First-principles data

Crystal  Symmetry  Case  Method  Remark  Result
Si  -  indium-vacancy complex (In_Si–V_Si)  r²SCAN  -  lowest energy found relative to the nearest-neighbour configuration for defects 3.85 Å apart in charge state -1 1.23 eV; lowest energy found relative to the nearest-neighbour configuration for defects 4.52 Å apart in charge state -1 1.97 eV; lowest energy found relative to the nearest-neighbour configuration for defects 5.45 Å apart in charge state -1 1.98 eV
α-Al2O3  R-3c  F on O's site next to F on O's site  r²SCAN  -  lowest energy found relative to the nearest-neighbour configuration for defects 3.79 Å apart in charge state +2 0.14 eV; lowest energy found relative to the nearest-neighbour configuration for defects 3.96 Å apart in charge state +2 -0.11 eV; lowest energy found relative to the nearest-neighbour configuration for defects 4.34 Å apart in charge state +2 -0.05 eV
monoclinic HfO2  -  nitrogen–tantalum complex (N_O–Ta_Hf)  r²SCAN  -  lowest energy found relative to the nearest-neighbour configuration for defects 3.84 Å apart in charge state 0 0.39 eV; lowest energy found relative to the nearest-neighbour configuration for defects 4.02 Å apart in charge state 0 0.40 eV; lowest energy found relative to the nearest-neighbour configuration for defects 4.24 Å apart in charge state 0 0.40 eV; lowest energy found relative to the nearest-neighbour configuration for defects 4.36 Å apart in charge state 0 0.42 eV; lowest energy found relative to the nearest-neighbour configuration for defects 4.45 Å apart in charge state 0 0.39 eV; lowest energy found relative to the nearest-neighbour configuration for defects 4.49 Å apart in charge state 0 0.32 eV
baddeleyite (ZrO2)  -  carbon–lanthanum complex (C_O–La_Zr)  r²SCAN  -  lowest energy found relative to the nearest-neighbour configuration for defects 3.88 Å apart in charge state -3 -0.59 eV; lowest energy found relative to the nearest-neighbour configuration for defects 4.05 Å apart in charge state -3 -0.45 eV; lowest energy found relative to the nearest-neighbour configuration for defects 4.27 Å apart in charge state -3 -0.42 eV; lowest energy found relative to the nearest-neighbour configuration for defects 4.4 Å apart in charge state -3 -0.46 eV; lowest energy found relative to the nearest-neighbour configuration for defects 4.47 Å apart in charge state -3 -0.39 eV; lowest energy found relative to the nearest-neighbour configuration for defects 4.52 Å apart in charge state -3 -0.25 eV
MgO  -  lithium–nitrogen complex (Li_Mg–N_O)  r²SCAN  -  lowest energy found relative to the nearest-neighbour configuration for defects 3.64 Å apart in charge state -2 -0.43 eV; lowest energy found relative to the nearest-neighbour configuration for defects 4.7 Å apart in charge state -2 -0.47 eV
4H-SiC  P63mc  Mg on Si's site next to a vacancy of C  r²SCAN  -  lowest energy found relative to the nearest-neighbour configuration for defects 3.61 Å apart in charge state -2 1.63 eV
bixbyite In2O3  -  gallium–nitrogen complex (Ga_In–N_O)  r²SCAN  -  lowest energy found relative to the nearest-neighbour configuration for defects 4.01 Å apart in charge state -1 -0.02 eV; lowest energy found relative to the nearest-neighbour configuration for defects 4.11 Å apart in charge state -1 -0.07 eV; lowest energy found relative to the nearest-neighbour configuration for defects 4.55 Å apart in charge state -1 -0.04 eV
GaAs  -  silicon–silicon complex (Si_As–Si_As)  r²SCAN  -  lowest energy found relative to the nearest-neighbour configuration for defects 5.67 Å apart in charge state -2 -0.09 eV
GaN  -  phosphorus–vacancy complex (P_N–V_Ga)  r²SCAN  P_N–v_Ga can rearrange into a lower defect  lowest energy found relative to the nearest-neighbour configuration for defects 3.23 Å apart in charge state -3 1.00 eV; lowest energy found relative to the nearest-neighbour configuration for defects 3.73 Å apart in charge state -3 1.19 eV; lowest energy found relative to the nearest-neighbour configuration for defects 3.74 Å apart in charge state -3 1.16 eV; lowest energy found relative to the nearest-neighbour configuration for defects 4.54 Å apart in charge state -3 1.16 eV
2H-MoS2  P63/mmc  O on S's site next to O on S's site  r²SCAN  -  lowest energy found relative to the nearest-neighbour configuration for defects 4.44 Å apart in charge state 0 0.23 eV; lowest energy found relative to the nearest-neighbour configuration for defects 4.77 Å apart in charge state 0 0.21 eV
InGaZnO4  P2/m  N on O's site next to Zn on Ga's site, an ordered alloy  r²SCAN  -  lowest energy found relative to the nearest-neighbour configuration for defects 3.94 Å apart in charge state -2 -0.16 eV; lowest energy found relative to the nearest-neighbour configuration for defects 4.09 Å apart in charge state -2 -0.21 eV; lowest energy found relative to the nearest-neighbour configuration for defects 5.03 Å apart in charge state -2 -0.40 eV
CdTe  -  silver–chlorine complex (Ag_Cd–Cl_Te)  r²SCAN  -  lowest energy found relative to the nearest-neighbour configuration for defects 5.44 Å apart in charge state 0 0.23 eV
β-Ga2O3  -  beryllium–hafnium complex (Be_Ga–Hf_Ga)  r²SCAN  -  lowest energy found relative to the nearest-neighbour configuration for defects 4.47 Å apart in charge state 0 0.30 eV
cuprite Cu2O  -  copper divacancy (V_Cu–V_Cu)  r²SCAN  -  lowest energy found relative to the nearest-neighbour configuration for defects 4.25 Å apart in charge state -2 -0.06 eV
BN  F-43m  Mg on B's site next to S on N's site  r²SCAN  -  lowest energy found relative to the nearest-neighbour configuration for defects 2.99 Å apart in charge state 0 -0.76 eV
zinc-blende SiGe  -  antimony–tin complex (Sb_Si–Sn_Ge), alloy with ordered site occupancy  r²SCAN  -  lowest energy found relative to the nearest-neighbour configuration for defects 4.6 Å apart in charge state +1 0.00 eV